Simulation summary

According to DFT-r2SCAN, Ni<sub>3</sub>Cu<sub>13</sub> (No. 38) has a formation energy of 0.03 eV per atom. According to DFT-r2SCAN, FeScAlVN4 (Cm) has a formation energy of -1.25 eV per atom. At the r2SCAN+rVV10 level, KNbMoO<sub>6</sub> (No. 9) shows a formation energy of -2.52 eV per atom. According to DFT-r2SCAN, KSnSb (No. 186) has a formation energy of -0.44 eV per atom. According to DFT-r2SCAN, ScW<sub>7</sub> (No. 229) has a formation energy of 0.14 eV per atom. Experiment gives MgMoO4 (C2/m) a formation enthalpy of -1401.2 kJ/mol (298 K). According to DFT-r2SCAN, wolframite-type MgMoO<sub>4</sub> has a formation energy of -2.48 eV per atom. According to DFT-r2SCAN, Ca<sub>2</sub>La<sub>7</sub>Ni<sub>3</sub>N<sub>9</sub> (No. 12) has a formation energy of -1.22 eV per atom. At the rev-vdW-DF2 level, (SCl<sub>3</sub>)(ICl<sub>4</sub>) (No. 14) shows a formation energy of -0.36 eV per atom. At the r2SCAN+rVV10 level, Au<sub>2</sub>SnO<sub>4</sub> (No. 1) shows a formation energy of -0.83 eV per atom. According to DFT-r2SCAN, ZnSi<sub>2</sub>O<sub>5</sub> (No. 191) has a formation energy of -2.41 eV per atom. According to r2SCAN+rVV10, Ca<sub>3</sub>Sb<sub>2</sub>As<sub>4</sub> (No. 12) has a formation energy of -0.81 eV per atom. At the DFT-r2SCAN level, Zr<sub>6</sub>SnSi<sub>2</sub> (No. 190) shows a formation energy of -0.70 eV per atom. According to r2SCAN+rVV10, In2SnO4 (P21/c) has a formation energy of -1.62 eV per atom. At the DFT-r2SCAN level, CaBi<sub>2</sub>SiO<sub>6</sub> (No. 2) shows a formation energy of -2.27 eV per atom. In the lab, LiF (Fm-3m) shows a formation enthalpy of -616 kJ/mol, or -3.192 eV/atom (298 K). At the DFT-r2SCAN level, LiF (No. 136) shows a formation energy of -3.13 eV per atom. At the DFT-r2SCAN level, L21 Co<sub>2</sub>HfAl shows a formation energy of -0.55 eV per atom. According to r2SCAN+rVV10, GeSi<sub>2</sub>P<sub>4</sub> (No. 121) has a formation energy of -0.09 eV per atom. According to DFT-r2SCAN, K<sub>3</sub>Mg<sub>4</sub>Ga<sub>4</sub>(NO)F<sub>24</sub>·H<sub>2</sub>O (No. 1) has a formation energy of -2.91 eV per atom. According to DFT-r2SCAN, Na<sub>2</sub>BaMgI<sub>6</sub> (No. 4) has a formation energy of -1.56 eV per atom. At the r2SCAN+rVV10 level, YScTe<sub>3</sub> (No. 10) shows a formation energy of -1.55 eV per atom. At the r2SCAN+rVV10 level, ScSe2 (C2/m) shows a formation energy of -1.59 eV per atom. According to r2SCAN+rVV10, Cu<sub>3</sub>FeIn<sub>2</sub>Te<sub>6</sub> (No. 115) has a formation energy of -0.23 eV per atom. According to DFT-r2SCAN, SrCoMoN<sub>3</sub> (No. 12) has a formation energy of -0.52 eV per atom. At the DFT-r2SCAN level, HfWO<sub>4</sub> (No. 14) shows a formation energy of -2.92 eV per atom. According to DFT-r2SCAN, WNF (No. 14) (treated as non-magnetic) has a formation energy of -1.31 eV per atom. According to r2SCAN+rVV10, AlSn<sub>2</sub>Se<sub>5</sub>F (No. 65) has a formation energy of -0.75 eV per atom. At the DFT-r2SCAN level, SrCdS<sub>2</sub> (No. 186) shows a formation energy of -1.52 eV per atom. At the DFT-r2SCAN level, Hf<sub>2</sub>TiNbGa<sub>2</sub> (No. 115) shows a formation energy of -0.45 eV per atom. At the r2SCAN+rVV10 level, Cu<sub>3</sub>Ga<sub>2</sub>P<sub>4</sub> (No. 160) shows a formation energy of -0.24 eV per atom. At the DFT-r2SCAN level, Sr2LaScO5 (C2/c) shows a formation energy of -3.41 eV per atom. At the DFT-r2SCAN level, Co<sub>13</sub>Ni<sub>10</sub>B<sub>6</sub> (No. 225) shows a formation energy of -0.11 eV per atom. At the r2SCAN+rVV10 level, AgZn2InTe4 (I-4) shows a formation energy of -0.42 eV per atom.